DFT results

Crystal & Case & Method & Remark & Transition level above valence band of bixbyite In2O3 (+3/+1) [eV] \\
\hline
V_O + H near the interface of a-Al₂O₃ on bixbyite In₂O₃(001) & within non-crystalline Al₂O₃, 1.2 Å from interface no. 1 & HISS & one site in one model; one charge is only metastable; the passivant doesn't stay bonded at the defect; includes a wider rearrangement of the stack; its depth differs with its charge; the same calculation in HSE06 missed its lab check & 3.69 \\